Calculated properties

| formula | symmetry | case | method | remark | result |
|---|---|---|---|---|---|
| polar orthorhombic (Pca21) ZrO$_2$ with Er on 6.25% of the cation sites and compensating vacancies on 1.56% of the O sites | - | zero pressure, one Zr$_{30}$Er$_2$O$_{63}$ SQS | r2SCAN+rVV10 | - | average Bader charge per Er atom 2.20 e; average Bader charge per Zr atom 2.69 e; average Bader charge per O atom -1.35 e |
| gas-phase reaction GeCl4(NMe3) → GeCl4 + NMe3 | - | - | CCSD(T)//PBE0-D3(BJ) | not checked against measurements | ΔH$_{diss}$(298 K) of the bond 23.6 kJ/mol |
| HO$_2$⁻-mediated Ge–Ge bond oxidation of the Ge model cluster GeH(GeH$_3$)F–GeH$_3$ in water | - | 3 more waters included explicitly, 1 mol dm⁻³ etchant, oxidation proceeds stepwise | ωB97M-V/SMD//B3LYP-D4 | this method missed its lab check; no saddle was found, so a constrained structure stands in for it; in ωB97M-V/SMD it lies below a neighboring minimum, so is no barrier from that side | G$_{rel}$ of the 1st TS (forming Ge–O bond, 25 °C, zero at separated reactants) 16.3 kJ/mol |
| am-InGaZnO$_4$ | - | In atom (bonded to 5 O at 2.01 to 2.36 Å), sample 4, generated by quenching, no defect introduced | r2SCAN with semicore states | such values missed their lab check, which had only other elements; a learned potential made the glass | ¹¹⁵In quadrupolar coupling constant C_Q -264 MHz |
| the transition state of the gas-phase silylation TiBr4 + Si2Cl6 → Ti(SiCl3)Br3 + SiBrCl3 | - | singlet path | ωB97X-D3(BJ) | - | unsigned imaginary frequency ν$_i$ 109 1/cm; internuclear distance R(Ti–Si) of the additional bond between the two reactant fragments 3.08 Å; bond order (Mayer) of the additional Ti···Si bonding interaction between the reactants 0.18; internuclear distance R(Ti–Cl) of the additional bond between the two reactant fragments 2.57 Å; bond order (Mayer) of the additional Ti···Cl bonding interaction between the reactants 0.45; overall charge on the first reactant's atoms by Hirshfeld (stockholder) partitioning 0.00 e |
| a-InGaZnO (In:Ga:Zn = 2:1:2) | - | In atom (neighbours O at 2.13, 2.19, 2.22, 2.22, 2.39 and 2.53 Å; nearest metal Zn at 2.92 Å; 4.74 Å from the defect) at interstitial H (charge 0; as H on metal; nearest metals Zn at 1.7 Å, Ga at 2.0 Å, In at 2.9 Å, In at 3.0 Å and Ga at 3.2 Å) | HSE06 on r2SCAN geometries | a learned potential made the glass; the structure isn't a minimum in HSE06; this form is never the stable one in HSE06 | s-projected atomic spin population (PAW sphere) -0.002 electrons; p-electron spin moment of the atom within its PAW sphere 0.000 electrons; l = 2 spin population in the atom's PAW augmentation sphere 0.001 electrons |
| the gas-phase dissociative electron attachment e⁻ + CF3OCHF2 → CF3OCHF + F⁻ | - | parent molecule: difluoromethyl trifluoromethyl ether | ωB97M-V//ωB97X-D3(BJ) | not checked against measurements | thermodynamic threshold energy at 0 K 1.96 eV |
| wurtzite-structure GaN with 16.7% of its cation sites occupied by B | - | (0001) film, -2% biaxial strain, Ga$_{40}$B$_8$N$_{48}$ SQS cell, homogeneous polarization switching via the h-BN-like structure | HSE06 on r2SCAN+rVV10 geometries | not checked against measurements | polarization switching barrier 429.4 meV per formula unit |
| gas-phase release of a singly charged oxygen cation from POCl$_3$⁺ to form PCl$_3$ | - | - | ωB97M-V//ωB97X-D3(BJ) | not checked against measurements | dissociation energy at 0 K 7.96 eV |
| silicon dioxide | P3$_1$21 | α-quartz form, balanced biaxial tensile strain parallel to (10-10), with Poisson relaxation along the normal | r2SCAN meta-GGA | - | strain along the plane normal under 14% biaxial strain -8.6 %; strain along the plane normal under 16% biaxial strain -10.4 %; strain along the plane normal under 18% biaxial strain -12.2 %; strain along the plane normal under 20% biaxial strain -14.0 %; strain along the plane normal under 22% biaxial strain -15.5 %; strain along the plane normal under 22.5% biaxial strain -15.7 % |
| bixbyite-structure In$_2$O$_3$(111) fluorinated to 3.4 F per nm² | - | ligand transfer F* + AlCl(CH3)2 → CH3* + AlFCl(CH3), which hands CH3 to a top In atom (originally bonded to 3 O and 3 F), 1.78 nm² supercell | RPBE//r2SCAN+rVV10 | r2SCAN+rVV10 missed its lab check on barriers; a higher saddle may lie on the way; the barrier may be largely the molecule's release from another site | energy barrier from the adsorbed state 1.66 eV; transition-state energy vs. reactants at infinite separation 0.65 eV; activation energy of the reverse reaction, measured from the adsorbed products 2.18 eV; E$_a$,overall (largest rise from any state to a later one, incl. desorption) 1.67 eV |
| anatase cell of 16 TiO$_2$ units with 1 of its titanium atoms replaced by silicon | - | equilibrium P-4m2 lattice, parent anatase cell axes ordered so that a ≤ b | PBEsol on r2SCAN+rVV10 geometries | not checked against measurements | mean Ti Born charge Z* parallel to a 6.42 e; bb component of the Born effective charge tensor averaged over Ti sites 6.42 e; mean cc component of the Born effective charge tensor of Ti 5.64 e; mean Si Born charge Z* parallel to a 4.90 e; bb component of the Born effective charge tensor averaged over Si sites 4.90 e; mean cc component of the Born effective charge tensor of Si 4.42 e |
| fluorinated wurtzite ZnO(0001), with 5.6 bridging F per nm² | - | etch step *ZnF + HCl(g) → *ZnF-Cl + H (on 1 F) (HCl splitting its H-Cl bond), site containing one O initially bound to Zn atoms 1.94, 2.01, 2.04 and 2.05 Å away, 1.08 nm² slab cell | r2SCAN+rVV10 | the polar slab has an unscreened field; charges from the smooth valence density | total Bader charge of the gas-derived atoms in the adsorbed product state 0.11 e |
| Ru(acac)2(CO)2 adsorbed on Ru(0001) precovered with 15.7 Si per nm² | - | 1.59 nm² cell, acac: acetylacetonate | rev-vdW-DF2 | the search may have missed a lower arrangement of the layer | net Bader charge of the adsorbate -0.06 e; ΔΦ (after minus before adsorption) 0.27 eV; highest unscaled harmonic adsorbate frequency ω$_{max}$ 3096 1/cm |
| the Σ3 (112)[1-10] symmetric tilt grain boundary in CsCl-type RuAl | - | - | r2SCAN meta-GGA | not checked against measurements | GB energy 0.633 J m-2; interfacial excess volume per unit area 0.14 Å |
| gas-phase SnCl$_3$(NH$_2$) fragmenting into SnCl$_2$(NH$_2$) and atomic chlorine | - | - | PBE0-D3(BJ)//ωB97X-D3(BJ) | not checked against measurements | bond dissociation energy D_0 3.51 eV |
| free-standing (001) slab of tetragonal (P42/nmc) ZrO$_2$ with 6 cation layers | - | hkl in the 3.6 × 3.6 × 5.2 Å cell setting, 1×2 surface supercell, pristine surfaces | HSE06 on r2SCAN+rVV10 geometries | not checked against measurements | surface energy (mean of both faces) 1.3 J m-2; energy with respect to the bulk monoclinic (P21/c) phase 437.5 meV per cation; total energy of the corresponding bulk phase relative to the bulk m-phase (P21/c) 95.3 meV per cation; absolute vacuum-level difference between the two surfaces 0.00 eV |
| antipolar orthorhombic (Pbca) ZrO$_2$ doped with 3.12 cat.% Ca, charge-compensated by oxygen vacancies on 1.56% of the O sites | - | in-plane lattice fixed to the polar phase's (111) plane at -1% biaxial strain, most stable orientation of this phase, one Zr$_{31}$CaO$_{63}$ special quasirandom structure | r2SCAN+rVV10 | not checked against measurements | calculated electronic band gap (counting any defect levels) 4.1 eV |
| bare TiN(100) | - | reaction MoCl5 → MoCl4* + Cl* at a full inhibitor layer of pivalic acid (bound by tBuCOOH → C5H9O2* + ½ H2; 3.9 per nm²), less one molecule per cell,, 1.78 nm² cell | r2SCAN+rVV10 | not checked against measurements; the adsorbed precursor is ionized, so this holds only at about one per cell | reaction barrier from the adsorbed state 0.31 eV |
| P21/c monoclinic phase of ZrO$_2$ with Ge dopants occupying 3.12% of cation sites | - | zero pressure, one Zr$_{31}$GeO$_{64}$ SQS | DFT-LDA | not checked against measurements | shortest pseudocubic lattice parameter 5.079 Å; intermediate edge length of the pseudocubic cell 5.158 Å; max(a$_{pc}$, b$_{pc}$, c$_{pc}$) 5.254 Å |
| fourth intermediate in the aqueous cleavage of the Si-N bond of Si(NH2)3-N(SiH3)2 (a cluster model of silicon nitride) by water (helped by NH4⁺) | - | 3 further explicit waters, etchant at 1 mol/L, associative path; at this point: adduct | B3LYP-D4/C-PCM | - | Si-N bond distance (bond to the leaving group) 1.816 Å |
| wurtzite ZnO with Be on 33.3% of the cation sites | - | stress-free, one quasi-random Zn32Be16O48 cell, uniform polarization reversal through the layered hexagonal structure | r2SCAN+rVV10 | - | mean anion displacement relative to the cations 1.187 Å; effective anion charge averaged over the switching path -1.99 e |
| free-standing GeO$_2$(001) thin film (rutile, P42/mnm, 6 cation layers) | - | no adsorbates | r2SCAN+rVV10 | not checked against measurements | cation sublattice layer spacing L1–L2 (L1 at the surface, both faces averaged) 0.981 Å; cation sublattice layer spacing L2–L3 (L1 at the surface, both faces averaged) 1.792 Å; cation sublattice layer spacing L3–L4 (L1 at the surface, both faces averaged) 1.168 Å |
| cyclo[CCH$_2$CHCHCHCHCH$_2$CH]* → cyclo[CCH$_2$CHCHCHCHCHCH]* + H* on Al-terminated θ-CuAl$_2$(001) | - | - | optB88-vdW//rev-vdW-DF2 | not checked against measurements | reaction energy for separately adsorbed reactants and products 0.10 eV |